Computed values

## non-crystalline In–Ga–Zn oxide with [In]:[Ga]:[Zn] = 3:1:1, Ga atom (with a share of the trapped electrons; neighbours O at 1.85, 1.87 and 1.98 Å; nearest metal In at 2.67 Å; 4.91 Å from the defect) at an O vacancy holding one H (charge -1; as H on metal; the missing O was bonded to 3 In and 1 Ga; nearest metals Ga at 1.7 Å, In at 2.4 Å, In at 2.6 Å, In at 2.9 Å and In at 3.4 Å)
r²SCAN results
remark: not checked against measurements; a learned potential made the glass; it may ionize in a larger cell; metals trap two of the electrons, and in HSE06 such forms are almost never as stable as charge +1; includes a lasting rearrangement of the glass; without the cell's charged background, about 0.2 eV higher per unit of positive charge; with the core hole its sign may differ
Ga 1s binding energy shift without final-state effects, relative to the Ga average in the defect-free film: -0.20 eV
initial-state chemical shift of the Ga 1s XPS binding energy from the same atom's defect-free value: 0.00 eV

## gaseous Sc(NH2)3, name: triamidoscandium
binary-encounter-Bethe (BEB) theory on Hartree-Fock orbitals with an ωB97M-V threshold results
remark: not checked against measurements; Hartree-Fock's electronic state may differ from DFT's
electron-impact TICS at 10 eV: 0.148 Å²
electron-impact TICS at 12 eV: 0.917 Å²
electron-impact TICS at 15 eV: 2.24 Å²
electron-impact TICS at 20 eV: 4.76 Å²
electron-impact TICS at 30 eV: 8.12 Å²
electron-impact TICS at 50 eV: 10.9 Å²

## nitrogen substituting for oxygen in amorphous indium gallium zinc oxide (In:Ga:Zn = 5:1:6), O site, original bond lengths Zn–O 1.99 Å, In–O 2.05 Å, Zn–O 2.12 Å, In–O 2.31 Å
HSE results
remark: a learned potential made the glass; not checked against measurements, and a related check on crystals missed; a single hole may be bound too weakly; one site in one model
effective electron–electron correlation energy U: 1.24 eV

## β-gallia (C2/m, #12), indium-for-gallium substitution neighboring the gallium self-interstitial, charge +1, on the Ga site with 6 O at 1.94 to 2.07 Å, atom: Ga with 4 O at 1.86 to 2.13 Å and 1 Ga at 2.26 Å, part of the defect
HSE06 ΔSCF on r2SCAN geometries results
remark: such values missed their lab check, which had only other elements
Ga 2p core-level shift with respect to the site-averaged pristine bulk value: -0.37 eV

## amorphous TiO2 surface with an OH density of 4.1 nm⁻², reaction MoCl5 → MoCl4* + Cl* (with one of the surface's O pulled off it and onto the Mo), 1.46 nm² supercell
rev-vdW-DF2//r2SCAN+rVV10 results
remark: r2SCAN+rVV10 missed its lab check on barriers; a higher saddle may lie on the way; includes a surface proton's move; one patch of a glass that a learned potential made; other bonds change too
activation energy from the adsorbed state: 0.10 eV

## the gas-phase reaction Ru2Cl8 → 2 RuCl4
ωB97M(2)//PBE0-D3(BJ) results
remark: not checked against measurements; a ground state's spin is unsure
enthalpy change of dissociation at 298 K: 97.9 kJ/mol

## dissociative (e,2e) reaction of gas-phase O3 leading to neutral O2 and the O⁺ ion, parent molecule: ozone
B2GP-PLYP-D3(BJ)//ωB97X-D3(BJ) results
remark: this method's mean absolute error is over its lab check's limit; the double hybrid and the other functionals disagree
thermochemical threshold E_th(0 K): 13.80 eV

## amorphous InGaZnO4 of low density (5.53 g/cm³), O atom (bonded to 1 In, 1 Ga and 2 Zn; 3.02 Å from the defect) at an O vacancy (charge 0; the missing O was bonded to 1 Ga and 3 Zn; nearest metals Zn at 1.7 Å, Ga at 1.8 Å, Zn at 2.2 Å, Zn at 3.3 Å and Zn at 3.5 Å)
LAK on r2SCAN geometries results
remark: such values missed their lab check; a learned potential made the glass
¹⁷O NMR quadrupolar coupling parameter C_Q: -1.31 MHz

## β-Si3N4(0001) (NH2: 6.0 nm⁻², NH: 6.0 nm⁻²), band of the bend of NH bonded to two Si (mixed with the antisymmetric Si-N stretch of NH bonded to two Si; the 2nd highest in wavenumber of 3 such; one mode per cell) at the reacting site after the step Mo(CO)6 → Mo(CO)5* + CO, cell area 1.5 nm²
r2SCAN+rVV10 results
remark: such values missed their lab check in r2SCAN+rVV10; the product may have lower forms
harm. freq.: 1151 cm-1
harmonic frequency ω of the deuterated analog (D for H): 1005 cm-1

## bare, unpassivated (100) MgO, surface Mg atom (bonded to 5 O, and to O of the adsorbate; 0.1 Å above the adsorbate-free surface's top heavy atom) beside intact adsorbed acetic acid, adsorption density 0.71 nm⁻²
r2SCAN ΔSCF on r2SCAN+rVV10 geometries results
remark: at best metastable, as a reacted form is lower
Mg 2p3/2 CLS relative to the substrate component: 0.57 eV
Mg 2p3/2 initial-state shift vs. the substrate line: 0.33 eV
screening component of the substrate-referenced magnesium 2p3/2 binding-energy shift: 0.24 eV

## H-terminated Si(001)-(2×1) with one subsurface C atom directly below the reaction site, reaction Si3H8(g) + H* → SiH3* + Si2H6(g) (exchange with a surface group; the molecule's Si atom gives one of its own H atoms to the leaving group, and takes the surface's) at a surface Si atom, 2.36 nm² surface cell
ωB97M-V//r2SCAN+rVV10 with a CCSD(T) cluster correction results
remark: not checked against measurements; a lower path may exist; the saddle covers only part of the step
activation barrier relative to the adsorbed state: 2.06 eV
TS energy vs. separated reactants: 1.46 eV
reverse barrier height with respect to the products in their adsorbed state: 1.96 eV
overall barrier height, largest energy difference between any state and a later, higher one, counting desorption: 2.06 eV

## bixbyite In2O3 (Ia-3), Si on In's site next to interstitial O, charge 0, spin 1/2, on the In site with 6 O at a mean 2.19 Å, about C1 symmetry, nucleus: Si with 4 O at 1.62 to 1.68 Å, part of the defect, 3.49 Å from the atom with the most spin
PBEsol on HSE06 geometries results
remark: this charge is never the stable one; the isotropic part lacks core polarization
isotropic hyperfine interaction with the ²⁹Si nucleus: -9.23 MHz
b(²⁹Si) (A∥ = a + 2b): -3.74 MHz

## an adlayer of SiH3 on Si/Ti-terminated C54-TiSi2(131) (axes a < b < c), 1.11 nm² cell
RPBE//rev-vdW-DF2 results
remark: not checked against measurements; at best metastable in rev-vdW-DF2
average formation energy per adsorbed species at 7.2 per square nanometre, relative to SiH4 and H2 in the gas phase: -0.01 eV

## W (wolfram) (Im-3m, #229), crystal surface cut parallel to the (4 3 -1) plane, unreconstructed (110) vicinal
GGA-PBEsol results
remark: not checked against measurements
electron work function: 4.64 eV

## H/Ge(110) surface, H-covered everywhere but the reaction site, reaction SiH2CH3* → SiH* + CH4(g) (elimination from an adsorbed fragment; the group's CH3 leaves with one of its own H atoms) at two bonded surface atoms (Ge-SiH2CH3 and Ge-H), 1.36 nm² surface cell
r2SCAN+rVV10 results
remark: not checked against measurements
reaction energy ΔE_r to the isolated products: 1.80 eV
ΔE_rxn (adsorbed products, before desorption): 1.67 eV
ΔE_des of the gaseous product: 0.13 eV

## a-In-Zn-O (cation ratio In:Zn = 2:1), O atom (neighbours Zn at 1.86 Å (which has 4 O), In at 2.04 Å (5 O), In at 2.13 Å (6 O); 2.33 Å from the defect) at an O vacancy holding two H (charge +1; as two H on metals; the missing O was bonded to 3 In and 1 Zn; nearest metals In at 2.2 Å, In at 2.2 Å, In at 2.5 Å, Zn at 2.6 Å and In at 3.3 Å)
r²SCAN results
remark: a learned potential made the glass; the structure isn't a minimum in HSE06; this form is never the stable one in HSE06
¹⁷O isotropic hyperfine coupling constant: -34.9 MHz
principal value of A(¹⁷O) with the smallest magnitude: -13.4 MHz
¹⁷O hyperfine principal value (intermediate in magnitude): -14.3 MHz
oxygen-17 principal hyperfine parameter A of largest magnitude: -77.1 MHz

## tetragonal (P42/nmc) ZrO2 with Gd on 12.5% of the cation sites and Nb on 12.5% of the cation sites, stress-free, one quasi-random Zr24Gd4Nb4O64 cell
r2SCAN+rVV10 results
remark: this method missed its lab check
energy above the polar orthorhombic phase (Pca2_1): -31.5 meV per formula unit

## gaseous IrF2
PBE0-D3(BJ) results
E(BS doublet) − E(quartet): 32.8 kJ/mol

## zinc-blende ZnS(110), with one H2S for each top Zn, a third of them split into SH and H, reaction S-H* + MoO2Cl2 → S-MoO2Cl* + HCl (first ligand exchange), 1.22 nm² surface cell
transition-state theory on r2SCAN+rVV10 results
remark: this method missed its lab check on barriers; the reference surface relaxed to a lower form
log₁₀ of the first-order rate constant for reaction from the adsorbed state, in s⁻¹, at 300 °C: 6.8
log₁₀ of the first-order rate constant for reaction from the adsorbed state, in s⁻¹, at 400 °C: 7.7

## Zn2SnO4 (P4122), Bi on Zn's site, on the 4c site with 4 O neighbours at a mean 1.99 Å
r2SCAN with HSE06 band edges results
remark: a further charge may be stable
minimum stable charge state: 0.00 e

## one Al atom on free-standing monolayer 1H-WSe2 with two neighbouring Se vacancies in the upper face, where it lands from above, in a periodic sheet of 79 atoms
r2SCAN+rVV10 results
HOMO energy referenced to vacuum at the atom-bearing face: -5.12 eV
ε_LUMO relative to E_vac on the atom's side: -4.53 eV

## diamond cubic elemental silicon, carbon in an interstitial position, neutral charge state, defect density 1×10²⁰ cm⁻³
HSE06 (partly with r2SCAN force constants) + T-matrix and Boltzmann transport results
remark: the same calculation in r2SCAN missed its lab check; rough, as its electronic state depends on the k-points; rough, as an atom is too loosely held to be harmonic
lattice thermal conductivity (T = 300 K, boundary mean free path Λ_b = 20 nm): 13.1 W/m-K
lattice thermal conductivity (T = 300 K, boundary mean free path Λ_b = 100 nm): 24.0 W/m-K
lattice thermal conductivity (T = 300 K, boundary mean free path Λ_b = 1000 nm): 35.4 W/m-K

## adsorbate-free Mo(110), surface Mo atom (bonded to 10 Mo, and to C of the adsorbate; level with the adsorbate-free surface's top heavy atom; one of 2 alike) beside intact adsorbed benzene, adsorption density 0.89 nm⁻²
RPBE ΔSCF on r2SCAN+rVV10 geometries results
remark: its lab check passed, but had no case like this
molybdenum 3d5/2 electron binding energy below the Fermi level after calibration against a single experimental peak: 227.68 eV
Mo 3d5/2 CLS relative to the substrate component: -0.22 eV

## shorted parallel-plate capacitor made of (0001)-oriented WZ ZnO and (111)-oriented, tantalum-terminated TaN electrodes, slab spanning 8 cation planes, NaCl-structure TaN constrained to the film's in-plane lattice, one domain
r2SCAN+rVV10 results
remark: not checked against measurements
lower principal epitaxial strain of the electrode on the film (tensile positive): 4.0 %
first principal strain ε_1 of the electrode lattice-matched to the film (tension positive): 4.0 %

## O vacancy near the SiO2/4H-SiC(1-100) interface, at a depth of 3.2 Å in amorphous SiO2 from interface 2, 2-fold coordinated by Si
HISS results
remark: one site in one model; shallow levels aren't counted
favoured charge state with the Fermi energy at the 4H-SiC VBM: 2 e
q(E_F = E_C), 4H-SiC: 0.00 e

## O/ScSi(010) (adatom layer, Sc/Si-terminated surface, c < a < b), surface cell area 1.16 nm²
RPBE//rev-vdW-DF2 results
remark: not checked against measurements; the surface itself rearranges
ΔE_f per adsorbate at 13.8 nm^-2 vs. O2(g), mean: -3.79 eV

## non-crystalline In–Ga–Zn oxide with [In]:[Ga]:[Zn] = 1:3:6, O atom (bonded to 1 In and 2 Ga; to 1 In, 2 Ga and 1 Zn without the defect; 2.24 Å from the defect) at an O vacancy holding one H (charge -1; as H on metal; the missing O was bonded to 2 In, 1 Ga and 1 Zn; nearest metals In at 2.0 Å, Zn at 2.0 Å, Ga at 2.5 Å, In at 2.6 Å and Zn at 3.1 Å)
HSE06 on r2SCAN geometries results
remark: such values missed their lab check; a learned potential made the glass; the structure isn't a minimum in HSE06; metals trap two of the electrons, and in HSE06 such forms are almost never as stable as charge +1; includes a lasting rearrangement of the glass
¹⁷O NMR quadrupolar coupling parameter C_Q: 4.73 MHz

## amorphous In-Ga-Zn oxide (In:Ga:Zn = 1:1:2), Zn atom (bonded to 4 O; 3.34 Å from the defect) at an O vacancy holding two H (charge 0; as two H on metals; the missing O was bonded to 1 In, 1 Ga and 2 Zn; nearest metals In at 1.9 Å, Zn at 2.4 Å, Zn at 2.4 Å, Ga at 2.7 Å and Zn at 3.4 Å)
HSE06 on r2SCAN geometries results
remark: such values missed their lab check; a learned potential made the glass; includes a lasting rearrangement of the glass
zinc-67 quadrupolar coupling C_Q: -21.1 MHz

## W-site In in free-standing 2H-WS2 single layer
r2SCAN+rVV10 + spin-orbit coupling results
remark: such values missed their lab check
(+/0) thermodynamic transition level above the valence band edge: -0.11 eV
(+/0) thermodynamic transition level below the conduction band edge: 1.82 eV
vacuum-referenced (+1/0) charge transition level: -5.83 eV
(0/-) thermodynamic transition level above the valence band edge: 0.94 eV
(0/-) thermodynamic transition level below the conduction band edge: 0.77 eV
vacuum-referenced (0/-1) charge transition level: -4.78 eV

## tetragonal P42/nmc ZrO2 with Sc substituting 6.25% of the cation sites and charge-compensating vacancies on 1.56% of the O sites, cell and ions relaxed to zero stress, single Zr30Sc2O63 SQS cell
HSE06 on r2SCAN+rVV10 geometries results
remark: not checked against measurements
computed energy gap (counting any defect levels): 5.59 eV

## O(2×2)/Ru(0001) surface with hcp-site O at 1/4 ML coverage, C atom (in C14H17Ru; bonded to 3 H and C) of the adsorbed product of the step Ru(EtCp)2 → C14H17Ru* + H* (Ru(EtCp)2 dissociates at a C-H bond of an ethyl's CH3), adsorption density 0.99 nm⁻²
PBEsol ΔSCF on r2SCAN+rVV10 geometries results
remark: not checked against measurements; the product may have lower forms
core-level C 1s binding-energy shift (relative to C bonded to 3 H and C in gaseous Ru(EtCp)2, after adding the adsorbate-free surface's work function): -0.68 eV

## bare (010) surface of NiSi (space group Pnma, b < a and b < c), F atom (in C4F5; bonded to C; F-C 1.42 Å; one of 4 alike) of reacted hexafluorobutadiene (split into C4F5 (on Ni and Si) and F (on Si)), adsorption density 0.89 nm⁻²
r2SCAN ΔSCF on r2SCAN+rVV10 geometries results
remark: its lab check passed, but had no case like this; the thin slab distorts; the surface is metastable, as it has a lower form; other products may be lower
fluorine 1s electron binding energy below the Fermi level after calibration against a single experimental peak: 685.74 eV